When a neutral Si vacancy in CaIrCoSi2 in I-4m2 (25-atom cell) is calculated with TM, the DOS near E<sub>F</sub> (about ±0.4 eV) is 0.523 states/eV per atom.
We ran r2SCAN meta-GGA on neutral In on the vanadium site in tetragonal V<sub>2</sub>Ru<sub>3</sub>In in #123 (24-atom cell, from the pure elements) (remark: doubtful: it includes the strain energy of another functional's geometry) and found that its energy of formation is 1.2 eV.
We ran r²SCAN+rVV10 on the (110) surface plane of tetragonal Mg<sub>4</sub>MnPd<sub>5</sub> in #123 (8.5 Å film) (remark: not the ground state; doubtful) and found that its DOS near E<sub>F</sub> (about ±0.2 eV) is 0.370 states/eV per atom.
When Hg substituting for Ga (site 2 of 2) in CaGa4O7 in C2/c (1 in 8) is calculated with DFT (PBEsol), the net spin magnetisation per cell is 1 Bohr magnetons and the maximum local spin moment is 0.336 Bohr magnetons.
We ran PBEsol+SOC on the (100) surface plane of tetragonal NpNi<sub>2</sub>Ge<sub>2</sub> in #139 (6.0 Å film) (remark: not the ground state; doubtful) and found that its DOS near E<sub>F</sub> (about ±0.2 eV) is 1.813 states/eV per atom, its maximum local spin moment is 3.609 Bohr magnetons and its maximum magnitude of the site-projected orbital moment is 4.007 Bohr magnetons.
We ran optB88-vdW on monoclinic Sc<sub>2</sub>Ga<sub>2</sub>AlN<sub>5</sub> in #12 and found that its theoretical maximum bandgap in the neighbourhood of the Fermi energy is 1.586 eV and its theoretical HOMO-LUMO gap is 1.586 eV.
When substitutional Ti on the Si site in chalcopyrite magnesium silicon phosphide (1 in 8) is calculated with evGW0@r²SCAN, the theoretical maximum bandgap in the neighbourhood of the Fermi energy is 2.140 eV and the theoretical HOMO-LUMO gap is 2.140 eV. In the lab, undoped MgSiP2 (chalcopyrite, I-42d) shows a band gap of 2.03 eV.
We ran MACE-MPA-0 (machine-learned potential) on a neutral Cd interstitial in Cd3Hg2Zn3S8 in P3m1 (48-atom cell, from the pure elements) and found that its energy of formation is 1.5 eV.
We ran DFT (PBEsol) on orthorhombic Ba<sub>3</sub>CaTeSe<sub>3</sub> in #38 and found that its atomic volume is 34 Å³/atom.
We ran DFT-LDA on tetragonal CaPdPtGe<sub>2</sub> in #129 and found that its DOS near E<sub>F</sub> (about ±0.2 eV) is 0.452 states/eV per atom.
We ran DFT (PBEsol) on the (101) surface plane of tetragonal copper(II) sulfate (CuSO<sub>4</sub>) in #112 (3.9 Å film) and found that its γ<sub>surf</sub> is 0.1 J/m2.
When tetragonal Zr<sub>2</sub>Ni<sub>2</sub>Au in #127 is calculated with DFT (PBEsol) (remark: without LO-TO splitting), the top zone-centre optical mode is 273 cm^-1.
We ran SevenNet-l3i5 (machine-learned potential) on rhombohedral BaMgCu<sub>2</sub> in #166 and found that its formation enthalpy is -0.1 eV/atom.
When the (11-20) surface of CsBrF6 in R-3m (14.4 Å film) is calculated with HSE06 hybrid DFT, the E<sub>vac</sub> − E<sub>VBM</sub> is 8.8 eV.
When substitutional P on the Se site (site 3 of 3) in trigonal Hf<sub>3</sub>Sn<sub>2</sub>S<sub>7</sub>Se<sub>3</sub> in #156 (1 in 9) is calculated with r²SCAN+D3(BJ) (remark: doubtful: the moment doesn't fit the electron count, so bands are partly filled on this k-mesh), the net spin magnetisation per cell is 0.750 Bohr magnetons and the maximum local spin moment is 0.173 Bohr magnetons.
When substitutional Au on the Ir site (site 3 of 5) in trigonal Ir<sub>5</sub>Co<sub>9</sub> in #156 (20% Au) is calculated with HSE06 hybrid DFT (remark: doubtful: the cell isn't fully relaxed), the DOS near E<sub>F</sub> (about ±0.4 eV) is 0.383 states/eV per atom, the spin polarization ratio near the Fermi energy is -25.06 %, the net spin magnetisation per cell is 21.26 Bohr magnetons and the maximum local spin moment is 2.376 Bohr magnetons.